| compound | symmetry | system | method | remark | result |
|---|---|---|---|---|---|
| wurtzite BeO | - | interstitial H atom paired with a substitutional Li impurity at the Be site (H_i–Li_Be) | r²SCAN | - | binding energy of the complex (isolated defects minus complex) for (Li_Be–H_i)⁺¹ from Li_Be⁰ + H_i⁺¹ 0.54 eV; binding energy of the complex (isolated defects minus complex) for (Li_Be–H_i)⁰ from Li_Be⁻¹ + H_i⁺¹ 1.20 eV; binding energy of the complex (isolated defects minus complex) for (Li_Be–H_i)⁻² from Li_Be⁻¹ + H_i⁻¹ -0.43 eV |
| Sr6CaZr(BO3)6 | R-3 | substitutional Be impurity at the B site (Be_B) | r2SCAN with HSE06 band edges | - | (+1/0) defect level above the top of the valence band 1.30 eV; (+1/0) defect level below the bottom of the conduction band 4.78 eV; (0/-1) defect level above the top of the valence band 1.42 eV; (0/-1) defect level below the bottom of the conduction band 4.66 eV |
| BaPdSb (0001) | P-6m2 | terminated by half a layer of Ba over PdSb | r2SCAN+rVV10 | - | isotropic surface stress f (tensile positive) 0.0 N/m |
| ZrTi2N | Cmmm | neutral N vacancy (V_N), in the nitrogen-rich limit | r²SCAN | - | formation energy E_f 4.66 eV |
| YScO2Se | P21/m | Zr on Y's site | r2SCAN with HSE06 band edges | further charges may be stable | emission linewidth at room temperature for hole capture by the 0 charge state 0.46 eV |
| La4Zr3O12 | P1 | O vacancy, site 1a at 0.66 0.49 0.18 | r2SCAN with HSE06 band edges | - | (+2/+1) defect level above the top of the valence band 4.04 eV; (+2/+1) defect level below the bottom of the conduction band 1.43 eV; (+1/0) defect level above the top of the valence band 4.36 eV; (+1/0) defect level below the bottom of the conduction band 1.11 eV; (0/-1) defect level above the top of the valence band 4.62 eV; (0/-1) defect level below the bottom of the conduction band 0.86 eV |
| TeSeO4 | Cc | substitutional S impurity at the O site (S_O), 4a position (0.5, 0.25, 0.82), optimal growth conditions for forming this defect | r2SCAN with HSE06 band edges | further charges may be stable | midgap formation energy 3.52 eV |
| BiGaTe | Cm | Te vacancy (V_Te), 2a position (0.78, 0, 0.21), optimal growth conditions for forming this defect | r2SCAN+rVV10 with HSE06 band edges | - | midgap formation energy 1.57 eV |
| P2O5 | Fdd2 | substitutional N impurity at the O site (N_O), at (0.07, 0.36, 0.47) on the 16b Wyckoff position | r2SCAN with HSE06 band edges | further charges may be stable | (0/-1) defect level above the top of the valence band 2.67 eV; (0/-1) defect level below the bottom of the conduction band 4.95 eV |
| InCrF6 (11-20) | R-3 | terminated by F over F and F | r2SCAN+U | - | γ_surf 1.00 J/m² |
| Ta2Mo2C3 | C2/m | (201) surface, ending in Mo over C | r²SCAN | - | Δz of surface Mo (positive away from the slab center) -0.21 Å |
| Mg2Al2Te2S3 | P-3m1 | - | r2SCAN+rVV10 | - | energy per unit area required to peel a layer from the bulk 15.4 meV Å⁻²; E_exf 23 meV per atom; monolayer ionization potential 5.57 eV |
| Y3CuSnS7 (11-20) | P63 | terminated by half a layer of Cu2Sn2S2 over YS2, from the bulk band edges | r²SCAN | - | conduction band minimum below the vacuum level 4.14 eV |
| Tl2Pb(SeO4)2 (10-11) | R-3m | terminated by half a layer of Pb over Tl, from the bulk band edges | r2SCAN+rVV10 | - | conduction band minimum below the vacuum level 2.37 eV |
| CaNi5 (10-11) | P6/mmm | terminated by CaNi2 over Ni | r²SCAN | - | WF 3.47 eV |
| GaN | - | substitutional In impurity at the Ga site paired with a substitutional As impurity at the N site (In_Ga–As_N) | HSE06 | - | binding energy of the complex (isolated defects minus complex) for (As_N–In_Ga)⁺¹ from As_N⁺¹ + In_Ga⁰ -0.15 eV; binding energy of the complex (isolated defects minus complex) for (As_N–In_Ga)⁰ from As_N⁰ + In_Ga⁰ -0.24 eV |